an isolated Co adatom on Ru(0001) with 0.25 ML of Co substituted into the surface layer was studied in DFT (PBEsol) (remark: not checked against measurements; the added element's arrangement is assumed), where its hopping barrier along the easiest diffusion direction equals 0.411 eV. Within DFT (PBEsol), isolated Al_ad on Cu(111) (biaxial tension, ε = 1.5%) (remark: not checked against measurements) is found to have a hopping barrier along the easiest diffusion direction of 0.047 eV.